Simulation summary

r²SCAN run on Si4O5N2 on Si(001), Si dangling bond (backed by three Si, a model of the Pb1 centre) with added OH near the interface, 1.1 angstroms inside the silicon from interface 2 (remark: one site in one model; the site was built around H, so may be tight; a lower structure may be missing; not checked against measurements) finished: dissociation energy into the defect plus a free OH radical (positive if bound), charge 0 conserved = 4.22 eV, binding energy (positive if bound) relative to a free OH radical (Fermi level at the VBM of Si) = 4.22 eV, binding energy (positive if bound) relative to a free OH radical (Fermi level at mid-gap of Si) = 4.22 eV, binding energy (positive if bound) relative to a free OH radical (Fermi level at the CBM of Si) = 4.22 eV
PBEsol + Landauer transport run on H at the Σ5 (210)[001] symmetric tilt grain boundary in fcc Ir, interstitial, 6.05 solute atoms per nm² (remark: the same calculation in r2SCAN missed its lab check on pure metals' clean boundaries) finished: impurity-induced excess boundary resistance (resistance × area) = -0.020 fΩ m², area-specific resistance = 0.431 fΩ m², electron reflection coefficient R (mean) = 47.1 %, Landauer conductance per unit cross-sectional area = 1.093 ×10¹⁵ S/m²
r2SCAN+rVV10 run on amorphous SiO2 with 1.4 free OH per nm², reaction Si* + CF3COOH(g) → Si(CF3COO)* + H* (on O) at a top Si atom (originally bonded to 4 O), 1.45 nm² cell (remark: not checked against measurements; one patch of a glass that a learned potential made; the site is in a strained three-membered ring; the surface is metastable, as it has a lower form) finished: ligand-uptake reaction energy = -1.73 eV
HSE06 on r2SCAN geometries run on a-In–Ga–Zn–O with cation ratio In:Ga:Zn = 1:1:4, Zn atom (with a share of the trapped electrons; neighbours O at 2.04, 2.11, 2.29 and 2.44 Å; nearest metal Ga at 2.44 Å; 5.19 Å from the defect) at an O vacancy holding one H (charge -1; as H on metal; the missing O was bonded to 2 Ga and 1 Zn; nearest metals Ga at 1.8 Å, Zn at 1.9 Å, Ga at 2.7 Å, Ga at 3.1 Å and Ga at 3.4 Å) (remark: such values missed their lab check; a learned potential made the glass; it may ionize in a larger cell; metals trap two of the electrons, and in HSE06 such forms are almost never as stable as charge +1; the sign means little, as η is near 1) finished: ⁶⁷Zn NMR quadrupolar coupling parameter C_Q = -18.0 MHz, electric-field-gradient (EFG) asymmetry η = 0.79
HISS run on β-Si3N4 (P6_3/m), Fe_i defect, M_tot = 2 μ_B at q = 0, M_tot = 3 μ_B at q = -1, metastable state at q = 0 (remark: a lower electronic state was found; other motions may carry the capture; such barriers missed their lab check, and real ones can be far lower) finished: Marcus activation energy for electron capture by the defect in charge state 0 = 1.30 eV
PBEsol run on Al3Sc, type A step (close-packed edge, {100}-type riser) between (111) terraces, L12 structure, unreconstructed, one layer high, from the vicinal (112) surface with terraces 6.7 Å wide, second lowest-energy edge termination in PBEsol at midway chemical potentials, whose least coordinated atom is Al with 7 neighbours, with 0.33 fewer Sc atoms per period than the crystal and its terraces would have (remark: the same calculation in r2SCAN+rVV10 missed its lab check) finished: step-edge formation energy per repeat (Δμ at the centre of the window between the elemental limits) = 837 meV, ledge energy per unit length at the centre of the chemical potential window set by the pure elements = 145.3 meV/Å, aluminum-rich step-edge formation energy per repeat (μ_Al at its pure-element value) = 524 meV, scandium-rich step-edge formation energy per repeat (μ_Sc at its pure-element value) = 1151 meV
transition-state theory on optB88-vdW//r2SCAN+rVV10 run on amorphous Ta2O5 surface with an OH density of 4.7 nm⁻², reaction [C6H6N]* + Ru(tmm)(CO)3 → [C6H6N]Ru(tmm)(CO)2* + CO (Ru(tmm)(CO)3 = tricarbonyl(trimethylenemethane)ruthenium) at a full inhibitor layer of aniline (bound by aniline + OH* → C6H6N* + H2O; 3.9 per nm²), less one molecule per cell,, in-plane cell area 1.27 nm², pressure of the gas 10 Pa (remark: not checked against measurements; from a constrained structure, not a true saddle; one patch of a glass that a learned potential made; the slab has a lower form; with estimated vibrations) finished: log10(k/s⁻¹) from the adsorbed state at 250 °C = -9.9
r2SCAN with a full core hole run on amorphous indium zinc oxide with an atomic In:Zn ratio of 1:1, O atom (neighbours Zn at 1.93 Å (which has 4 O), In at 2.18 Å (5 O), In at 2.21 Å (6 O), In at 2.30 Å (5 O)), sample 1, generated by quenching, no defect introduced, smeared by 1 eV, energy axis anchored to the peak position measured for ZnO (remark: not checked against measurements; a learned potential made the glass) finished: σ_peak (O K-edge absorption, 1st of 4 peaks) = 1.18 Mb, oxygen K-edge photoabsorption cross section at peak 2 of 4 = 0.88 Mb, σ_abs at the 3rd of 4 O K-edge peaks = 0.58 Mb, O K-edge absorption cross section at the 4th of 4 peaks = 0.48 Mb
r2SCAN+rVV10 run on (0001) surface of LaF3, reaction La* + 3 F* + 2 HI(g) → La vacancy + LaFI2(g) + 2 HF(g) at a top La atom (originally bonded to 9 F), 1.33 nm^2 surface supercell (remark: this method missed its lab check on which materials etch) finished: energy change of the overall reaction per etched atom = 6.36 eV
r²SCAN run on interstitial H near the interface of Al2SiO5 on GaN(0001), 5.1 Å into the GaN from interface 2, the N face, (000-1), of GaN against Al2SiO5, bonded to 1 Ga + 1 N at charge +1, bonded to 3 Ga at charge -1 (remark: one site in one model; the same calculation in HSE06 missed its lab check) finished: effective correlation energy U (negative for negative-U behavior), charge state 0 = -1.59 eV
HSE06 run on zinc-blende GeSi (F-43m), Ir on Si's site (remark: spin-orbit coupling matters here, and is left out; less sure for a partly filled d or f shell) finished: (0/+) defect level above the top of the valence band = 0.42 eV, (0/+) defect level below the bottom of the conduction band = 0.67 eV, (-/0) defect level above the top of the valence band = 0.82 eV, (-/0) defect level below the bottom of the conduction band = 0.27 eV
ωB97M-V/SMD//B3LYP-D4 run on the aqueous cleavage of the Si-H bond of Si(SiH3)3-H (a cluster model of silicon) by HF, 3 further explicit waters, etchant at 1 mol/L, direct path with no adduct (remark: this method missed its lab check) finished: gas-phase electronic component of the free-energy barrier at 25 °C = 90.3 kJ/mol, continuum solvation contribution to the Gibbs energy of activation at 25 °C = -30.5 kJ/mol, zero-point energy contribution to the Gibbs free energy of activation at 25 °C = -4.1 kJ/mol, thermal enthalpy term ΔH‡_therm of the Gibbs energy of activation at 25 °C = 0.9 kJ/mol, entropic contribution (−TΔS‡) to the Gibbs free energy of activation at 25 °C = 49.7 kJ/mol